Calculated properties

Crystal & Symmetry & Theory & Remark & Result \\
\hline
SmOF & R-3m & r2SCAN & 4f levels left out & band gap pressure coefficient 11.1 meV/GPa; calculated volume deformation potential of the band gap a$_{V}$ -1.56 eV; calculated derivative of the smallest direct gap with respect to ln V -1.56 eV; K 141 GPa \\
Ca$_{5}$Pd$_{2}$In & I4/mcm & r2SCAN & - & In NQCC (absolute value) 19.8 MHz; highest nuclear quadrupole resonance frequency of indium 3.30 MHz \\
AgZr(BO3)2 & C2/c & r2SCAN & - & shortest B–O distance 1.35 Å; shortest Zr–O distance 2.05 Å; shortest Ag–O distance 2.15 Å \\
Zn$_{3}$Sb$_{2}$(NH$_{3}$)$_{12}$S$_{8}$·2NH$_{3}$ & P$\bar{1}$ & r2SCAN+rVV10 & - & hull distance 0.0 meV/atom; cohesive energy of the solid 3.33 eV/atom; density ρ 2.07 g/cm^3; DFT+SOC formation energy -0.425 eV/atom \\
Ac(OH)S & P3m1 & r2SCAN & - & hull distance 0.0 meV/atom; cohesive energy of the solid 5.20 eV/atom; density ρ 6.52 g/cm^3; DFT+SOC formation energy -2.281 eV/atom \\
CoNbO$_{4}$ & C2/m & r2SCAN+U & - & Co-site V$_{zz}$ 3.45 ×10²¹ V/m²; η$_{Q}$(Co) 0.42; Co NQCC (absolute value) 35.0 MHz; highest nuclear quadrupole resonance frequency of cobalt 7.37 MHz; Nb-site V$_{zz}$ 2.65 ×10²¹ V/m²; η$_{Q}$(Nb) 0.22 \\
InV(PO$_{4}$)$_{2}$ & C2/m & r2SCAN+U shifted to the HSE06 gap & - & optical absorption edge at 1 μm⁻¹ (direct transitions only) 4.92 eV; calculated onset energy in excess of the band gap E$_{g}$ 1.46 eV; optical absorption edge at 10 μm⁻¹ (direct transitions only) 5.29 eV; α$_{dir}$(589 nm) 0.00 per μm; ideal PCE at 0.5 μm absorber thickness (direct transitions only) 0.2 % \\
Ti$_{3}$SnN & Cmcm & r2SCAN & - & elastic constant C$_{44}$ 55.8 GPa; elastic constant C$_{55}$ 96.2 GPa; elastic constant C$_{66}$ 102 GPa \\
CoTaTe2 & P21/c & r2SCAN+rVV10 & - & resistivity × MFP, worst axis 222 ×10⁻¹⁶ Ω m² \\
MnNpSe$_{4}$ & P2/m & r2SCAN+rVV10 & - & electron band mass 0.56 m0 \\
Sr$_{2}$Ca$_{3}$Ag$_{2}$ & C2/m & r2SCAN & - & imaginary part of the dielectric constant due to interband transitions at 0.5 eV 87; imaginary part of the dielectric constant due to interband transitions at 0.75 eV 38; imaginary part of the dielectric constant due to interband transitions at 1 eV 21; imaginary part of the dielectric constant due to interband transitions at 1.25 eV 15; imaginary part of the dielectric constant due to interband transitions at 1.5 eV 12; imaginary part of the dielectric constant due to interband transitions at 2 eV 5.4 \\
La4SiSeS2 & P2/m & r2SCAN+rVV10 & - & mean Bader basin volume V$_{Bader}$ of La 23.1 Å3; mean Bader basin volume V$_{Bader}$ of Si 34.6 Å3; mean Bader basin volume V$_{Bader}$ of Se 32.5 Å3; mean Bader basin volume V$_{Bader}$ of S 29.4 Å3 \\